Simulation summary

Calculations on MnCd2Te3 (#8) (+1% [010] uniaxial strain) with DFT-LDA yield a net magnetic moment μ of 0.00 Bohr magnetons per atom.
With DFT-LDA, we obtain for TiRbSSe (#25) (cell parameters taken from KTiSSe) a net magnetic moment μ of 0.19 Bohr magnetons per atom.